Calculated properties

r2SCAN + a Boltzmann size-effect model gives NiAs-type rhodium monotelluride (J ∥ [0001] on (11-20), single crystal, Fuchs-Sondheimer-type diffuse surfaces with p = 0) (remark: not checked against measurements; its bulk resistivity comes from a calculation that missed its lab check) a square-wire resistivity at 295 K (5 nm wide) of 37.4 μΩ cm, a square-wire resistivity at 295 K (10 nm wide) of 28.5 μΩ cm and a square-wire resistivity at 295 K (20 nm wide) of 24.1 μΩ cm.

a mean-field microkinetic model on r2SCAN+rVV10//rev-vdW-DF2 (worse than guessing on published processes) predicts that the Ni(Me-AMD)2/SiH2Cl2 thermal ALD process for NiSi2 on Si-terminated NiSi2(111) (doses: 10 Pa for 2 s then 100 Pa for 10 s, with 5 s purges, Me-amd: N,N'-dimethylacetamidinate) (remark: this model missed its lab check; growth from the precursor alone may be false; the precursor already loosens a ligand as it lands; the model has no sink for the precursor's carbon, so any that stays limits growth; saturation is unsure, as dense layers rebuild the surface; no growth of NiSi2, with solid Si3N4 favoured; that may be false, as this functional puts deposition too far uphill) has a net Ni growth per cycle (100 °C) of 0.00 atoms/nm² and a net Si growth per cycle (100 °C) of 0.00 atoms/nm².

r2SCAN+rVV10 gives a freestanding (100)-oriented nonpolar Pbcn HfO2 thin film with a thickness of 6 cation layers (indexed using lattice parameters 4.9, 5.7 and 5.2 Å, applied biaxial strain of -1.5%, nothing adsorbed) (remark: not checked against measurements) a mean cation Bader charge in cation layer 1 (counted from the surface, mean of both faces) of 2.55 e, a mean cation Bader charge in cation layer 2 (counted from the surface, mean of both faces) of 2.66 e and a mean cation Bader charge in cation layer 3 (counted from the surface, mean of both faces) of 2.67 e.

hybrid DFT (HSE06) gives interstitial oxygen in amorphous InGaZnO4 quenched at 3 K/ps (at a site where it rests at charge 0 as a peroxide ion, with O bonded to Zn at 1.97 Å, Ga at 2.11 Å, In at 2.29 Å, and O bonded to Zn at 2.08 Å, Zn at 2.14 Å) (remark: a learned potential made the glass; not checked against measurements, and a related check on crystals missed; a single hole may be bound too weakly; one site in one model) a transition level below conduction band (-1/-2) of 1.26 eV and a transition level above valence band (-1/-2) of 1.33 eV.

r2SCAN+rVV10 predicts that pentakis(dimethylamido)tantalum adsorbed on a full inhibitor layer of acetic acid (bound by AcOH + OH* → C2H3O2* + H2O; 3.4 per nm²) on non-crystalline SiO2 with 4.1 surface OH groups per square nanometer (1.45 nm² surface unit cell) (remark: not checked against measurements; one patch of a glass that a learned potential made; the slab has a lower form) has a molecular adsorption energy (negative if bound) of -0.79 eV.

HSE06 ΔSCF on r2SCAN+rVV10 geometries predicts that a C atom (in C2H5; bonded to 3 H and C) of reacted GaEt3 (split into C4H10Ga (on Si) and C2H5 (on Si)) on p(2×2) asymmetric-dimer reconstruction of clean Si(100) (surface coverage 0.85 nm⁻²) (remark: not checked against measurements; other products may be lower) has a core-level C 1s binding-energy shift (relative to C bonded to 3 H and C in gaseous GaEt3) of -0.55 eV.

r2SCAN+rVV10//rev-vdW-DF2 predicts that the reaction CHCHCHCH(C)O* + O* → CHCCHCH(C)O* + OH* on the Mo(111) surface (remark: not checked against measurements) has a reaction energy (each species adsorbed separately) of 0.64 eV.

DFT (r2SCAN) predicts that a Zn atom (bonded to 5 O; 2.46 Å from the defect) at interstitial H (charge -1; as a hydroxyl; nearest metals Zn at 2.5 Å, Ga at 2.5 Å, In at 2.7 Å, Ga at 2.8 Å and Ga at 2.8 Å) in amorphous In-Ga-Zn-O (In:Ga:Zn = 2:2:1) (remark: not checked against measurements; a learned potential made the glass; metals trap two of the electrons, and in HSE06 such forms are almost never as stable as charge +1; without the cell's charged background, about 0.2 eV higher per unit of positive charge; with the core hole its sign may differ) has an initial-state Zn 1s binding-energy shift (relative to its element's mean in the defect-free film) of 0.26 eV and an initial-state Zn 1s binding-energy shift (relative to the same atom without the defect) of -0.20 eV.

rev-vdW-DF2 predicts that an adlayer of CO on Al-terminated RuAl(100) (1.07 nm² cell) (remark: not checked against measurements; lies above a mixture of thinner and denser layers in rev-vdW-DF2) has a mean adsorption energy per adsorbate (negative if bound) (1.9 per nm²) of -0.76 eV.

rev-vdW-DF2 gives the CHC(O)CHCCHC adsorbate on Ru(0001) a net Bader charge on the adsorbate of -1.53 e, a work function change on adsorption (one adsorbate per 1.02 nm²) of -0.36 eV and a highest harmonic wavenumber of the adsorbate of 2998 cm-1.

rev-vdW-DF2 predicts that CH2NH2* dissociation into CH2NH* and H* on the Si-terminated C49-TiSi2(021) surface (a < c < b) (remark: the surface itself rearranges) has a N-H distance in the transition state (breaking bond) of 1.41 Å, a magnitude of the transition state's imaginary frequency (rigid slab) of 1282 cm-1, a net Bader charge on the adsorbate in the transition state of -1.02 e and a zero-point correction to the forward barrier of -0.20 eV.

ωB97M-V/SMD//B3LYP-D4 with 12 explicit outer waters plus a DLPNO-CCSD(T) correction found without them predicts that [Ga(H2O)6]³⁺(aq) + SO3²⁻(aq) ⇌ [Ga(SO3)(H2O)5]⁺(aq) + H2O (ligand, in any protonation state: sulfite) (remark: the same calculation in ωB97M-V/SMD missed its lab check; the method's mean absolute error on like measurements is 2.3 log units) has a log10 of the binding constant at 25 °C of 10.4.

DFT (r2SCAN) gives Na interstitial in a-SiOCN with 11% H (q = +1, cell-to-cell mean) (remark: not checked against measurements; the glass is a bond-switching model) a barrier to migrate 10 Å from its lowest site of 0.88 eV.

ωB97M-V//ωB97X-D3(BJ) gives gaseous SnCl4(PH3) (name: tetrachloro(phosphine)tin) a Cl 3p share of the orbital emptied by vertical ionization of 44 %, a P 3p share of the orbital emptied by vertical ionization of 40 %, a P 3s share of the orbital emptied by vertical ionization of 9 %, a H 1s share of the orbital emptied by vertical ionization of 5 % and a root-mean-square radius of the orbital emptied by vertical ionization of 2.3 Å.

hybrid DFT (HSE06) predicts that Mg3Pt [P63/mmc] (r2SCAN structure) has a ballistic conductance per area (across the (0001) plane) of 0.685 ×10¹⁵ S/m², a ballistic conductance per area (across the (10-10) plane) of 0.670 ×10¹⁵ S/m², a ballistic conductance per area (across the (11-20) plane) of 0.655 ×10¹⁵ S/m² and a ballistic conductance per area (across the (10-11) plane) of 0.698 ×10¹⁵ S/m².

DFT-PBEsol predicts that Pca2_1 HfO2:Sn with 6.25% Sn on the cation sublattice and 1.56% uncompensated O vacancies on the O sublattice (unstressed, a single quasi-random Hf30Sn2O63 supercell, uniform P reversal in which polar and spacer layers trade places) (remark: the same calculation in r2SCAN+rVV10 missed its lab check; real films switch at far lower fields) has an intrinsic coercive field from the path's steepest slope (forward) of 14.0 MV/cm and an intrinsic coercive field from the path's steepest slope (backward) of 11.7 MV/cm.